Simulation summary

| compound | system | method | remark | result |
|---|---|---|---|---|
| diamond cubic Si | substitutional Au complexed with an interstitial H atom (Au_{Si}–H_{i}), charge +1, C1 symmetry, local vibrational mode: the highest of 2, mainly a stretch of Au-H | DFT-r2SCAN | a nearby empty level may soften the modes too much | H→D isotope shift of the defect's harmonic vibrational frequency -439.3 cm⁻¹; harmonic H/D frequency ratio with the defect's H replaced by D 1.409 |
| α-Al2O3 | Fe at the Al position (Fe_{Al}), net magnetization 5 μB (q = 0), 4 μB (q = -1) | DFT-HSE06 | such energies were too low in their lab check | vertical emission energy for radiative capture of an electron by the defect in charge state 0 2.77 eV; vertical optical ionization energy, electron to the conduction band, initial charge state -1 5.02 eV; photon energy of vertical emission on hole capture at charge -1, if radiative 3.09 eV; vertical optical ionization energy, hole to the valence band, initial charge state 0 5.34 eV |
| β-Si3N4(0001) with 6.0 OH and 6.0 NH per nm², carrying the product of O-H* + Ru(tmm)(CO)3 → O-Ru(CO)3(tmm·H)* | reaction Ru(CO)3(tmm·H)* + H2 → Ru(CO)2(tmm·H)(H2)* + CO, surface cell area 1.50 nm², p = 10 Pa | transition-state theory on rev-vdW-DF2//r2SCAN+rVV10 | not checked against measurements; a lower path may exist; the ligand could probably leave far faster unaided; the slab has a lower form | Arrhenius activation energy for reaction from the adsorbed state (250 °C) 1.15 eV; log10[k(250 °C)/s⁻¹] for the adsorbed precursor state reacting 2.4; log10 of the reverse rate constant in s⁻¹ at 250 °C 11.1; log10 of the reaction probability at 250 °C -10.5 |
| TiN(111) with a full O layer on the sites of the next N layer and one third of the O terminated by H, versus amorphous SiO2 (4.1 OH/nm²) | initial uptake of MoOCl4 with no inhibitor, gas-phase precursor at a pressure of 10 Pa | transition-state theory on r2SCAN+rVV10 (no better than guessing on published processes) | this method missed its lab check on sticking probabilities; first steps on ideal surfaces, not a film's selectivity; one patch of a glass that a learned potential made; the slab has a lower form; this approach missed its lab check on selectivity | log10 of the uptake rate on oxidised TiN over that on SiO2 at 250 °C 1.2; log10 of the uptake rate on oxidised TiN over that on SiO2 at 400 °C 1.8; log10 of the uptake rate on oxidised TiN over that on SiO2 at 550 °C 2.3 |